With ωB97X-D3(BJ), we obtain for gaseous GaO2 (name: gallium dioxide) a shortest centre–ligand Ga–O bond distance of 1.640 angstrom, a longest Ga(center)–O(ligand) distance of 1.769 angstrom and an angle subtended at Ga by two O atoms of 180 degrees.

With ωB97X-D3(BJ), we obtain for gaseous Ga(acac)3⁺ (doublet, cation of: tris(acetylacetonato)gallium) a shortest centre–ligand Ga–O bond distance of 1.899 angstrom, a longest Ga(center)–O(ligand) distance of 2.114 angstrom, a smallest angle subtended at gallium by two bonded oxygen atoms of 82 degrees and a maximum O-Ga-O angle of 173 degrees.